{"formula": "Zn2SiO4 phase II", "xc": "r²SCAN", "minimum optical phonon frequency ω_min at the Γ point (imaginary modes negative) [cm⁻¹]": 103.6, "lattice thermal conductivity at 300 K, averaged over x, y and z [W/m·K]": 10.41, "lattice thermal conductivity perpendicular to the c axis at 300 K [W/m·K]": 10.08, "c-axis κ_lat at 300 K [W/m·K]": 11.06, "lattice thermal conductivity (κxx + κyy + κzz)/3 at 300 K with one isotope per element [W/m·K]": 10.67}
{"formula": "MoNb4N5", "sg": "No. 187", "xc": "GGA-PBEsol", "resistivity ρ at 300 K [μΩ·cm]": 43.5}
{"formula": "Li2ThSnSe4", "sg": "No. 10", "case": "-2% biaxial strain in the (001) plane", "xc": "r²SCAN", "remark": "doubtful", "total (electronic + ionic) dielectric constant": 42.1}
{"formula": "GeC", "sg": "No. 136", "xc": "HSE", "calculated E_gap [eV]": 3.03}